bare Si(100) in the p(2×2) buckled-dimer reconstruction relative to OH-terminated amorphous Al$_{2}$O$_{3}$ (7.2 groups/nm²), initial uptake of SnCl4 with no inhibitor, p$_{precursor}$ = 10 Pa | transition-state theory on rev-vdW-DF2//r²SCAN+rVV10 (no better than guessing on published processes) (remark: this method missed its lab check on sticking probabilities; first steps on ideal surfaces, not a film's selectivity; one patch of a glass that a learned potential made; the slab has a lower form; this approach missed its lab check on selectivity; uptake on bare Si may be too high) | log10 of the uptake rate on bare Si over that on Al2O3 (250 °C) 0.8 | log10 of the uptake rate on bare Si over that on Al2O3 (400 °C) 1.4 | log10 of the uptake rate on bare Si over that on Al2O3 (550 °C) 2.1